First-principles data

vdW-DF-C09 predicts that MnCo4Al5 (P4/mmm) has a DOS near E_F (about ±0.2 eV) of 0.479 states/eV per atom, a spin polarization around the Fermi energy of -17.05 % and a maximum atom-resolved spin moment of 1.856 μB.

HISS gives TiSi7C8 (Cm) a calculated largest eigenvalue gap in the neighborhood of the Fermi level of 2.893 eV and a calculated ε(lowest unoccupied) − ε(highest occupied) of 2.893 eV.

HISS gives the (0 1 0) face of Al2InN3 (#44) (14.6 Å film) a calculated bandgap energy of 3.41 eV.

r2SCAN+D3(BJ) predicts that Sb4TeSe5 (Cm) (remark: doubtful: the gap is so narrow that the bands may be inverted) has a harmonic mean of the directional hole effective masses of 0.532 m0.

r2SCAN+D3(BJ) predicts that an atomically thin sheet of TiGeTe6 (#12) (1 layer) has a ΔH_f of -0.24 eV per atom.

DFT-PBEsol predicts that a neutral Ge vacancy (site 1 of 6) in Sn3Ge3Si (P1) (42-atom cell) has an average outward displacement of the defect's nearest neighbors of -0.479 Å and a maximum host-atom displacement of 2.015 Å.

DFT-r2SCAN predicts that the (001) surface of Ni2GaP (P21/c) (7.8 Å film) has a surface energy γ of 1.84 J/m^2.

DFT-PBEsol predicts that the (10-10) face of Mn3Ta2Si (#194) (12.5 Å film) has a net magnetic moment μ of 0.58 μB per atom.

DFT-r2SCAN gives AlZnY2 (#38) a DOS near E_F (about ±0.4 eV) of 0.886 states/eV per atom.

MACE-MPA-0 (machine-learned potential) gives a Ge substitutional on In (site 2 of 2) in Al2In2BAs5 (#160) (1 in 8) a ΔE_sub of 0.46 eV.

DFT-r2SCAN predicts that a neutral vacant As site (4-fold site) in ZnNi4Y2As3 (#115) (30-atom cell) has an average outward displacement of the defect's nearest neighbors of 0.002 Å and a maximum host-atom displacement of 0.076 Å.

DFT-PBEsol gives InAl2N2As (Cm) a DOS near E_F (about ±0.4 eV) of 0.065 states/eV per atom.

PET-OMat-S (machine-learned potential) predicts that an As substitutional on Sb in AuZr3Hf3Sb2 (#157) (1 in 6) has a ΔE_sub of -0.56 eV.

DFT-HSE06 predicts that a Zn substitutional on Ga (site 1 of 3) in SnGa4Pd3Ba2 (#21) (1 in 12) (remark: doubtful: it includes the strain energy of another functional's geometry) has a ΔE_sub of 0.20 eV.

MACE-MPA-0 (machine-learned potential) gives Ni3Co3Fe (#160) a bulk modulus B of 192 GPa.

DFT-PBEsol predicts that a neutral H interstitial in Ca3Mg7Zn2 (C2/m) (36-atom cell) (remark: doubtful: the cell, or its vacuum, may be too small for this result) has a DOS near E_F (about ±0.4 eV) of 0.573 states/eV per atom.

r2SCAN+D3(BJ) predicts that a neutral vacant H site in ZnCaAsH (#166) (56-atom cell) has a total magnetization of the cell of 1 μB and a maximum atom-resolved spin moment of 0.115 μB.

BEEF-vdW predicts that Ti2RuCoSi2 (Pmn21) has a DOS near E_F (about ±0.4 eV) of 0.715 states/eV per atom.

SevenNet-l3i5 (machine-learned potential) gives Mo4Ta5Hf (#123) a ΔH_f of -0.17 eV per atom.

DFT-HSE06 predicts that a Cd substitutional on Cr in CrScNa2Se4 (#10) (1 in 4) (remark: doubtful: the moment doesn't fit the electron count, so bands are partly filled on this k-mesh) has a calculated largest eigenvalue gap in the neighborhood of the Fermi level of 1.462 eV, a calculated ε(lowest unoccupied) − ε(highest occupied) of 0.000 eV, a total magnetization of the cell of 8.998 μB and a maximum atom-resolved spin moment of 3.182 μB.

DFT-HSE06 gives Cs2GeBr5I (I4mm) a ΔH_f of -1.22 eV per atom.

mBEEF gives a neutral vacant Ti site (site 2 of 2) in Ti2Se3 (#11) (30-atom cell) a DOS near E_F (about ±0.4 eV) of 0.550 states/eV per atom.

DFT-HSE06 gives a neutral vacant Ru site in Ga3Ru2La (#191) (36-atom cell) a DOS near E_F (about ±0.4 eV) of 0.576 states/eV per atom.

DFT-PBEsol predicts that Ni2CoFe3Ge3 (#38) has a calculated bandgap energy of 0.00 eV.

MACE-MPA-0+D3(BJ) (machine-learned potential) gives a Ni substitutional on Cu in stannite SnCdCu2Se4 (#121) (1 in 8) a ΔE_sub of 0.30 eV.

DFT-PBEsol gives NiRh4Ru (#6) a net magnetic moment μ of 0.11 μB per atom.

PET-OMAD-S (machine-learned potential) predicts that the (1 0 0) face of Ga2CuPtCa (#119) (6.2 Å film) has a surface energy γ of 1.01 J/m^2.

DFT-HSE06 gives the (1 1 0) face of CdBa2P2 (#36) (12.9 Å film) a calculated E_g^dir of 1.277 eV.

DFT-PBEsol gives Pd6Sr2BSi (#12) a DOS near E_F (about ±0.4 eV) of 0.382 states/eV per atom.

DFT-PBEsol predicts that GaAlZn2Ag2Se6 (#1) has a ΔH_f of -0.53 eV per atom.

rSCAN gives an Al substitutional on Si in AgSr2GeSi2 (#69) (1 in 8) (remark: doubtful: it includes the strain energy of another functional's geometry) a ΔE_sub of 0.38 eV.

DFT-HSE06 predicts that a neutral Bi-on-Rh antisite in Bi4Au2Rh (#12) (28-atom cell) has a DOS near E_F (about ±0.4 eV) of 0.405 states/eV per atom.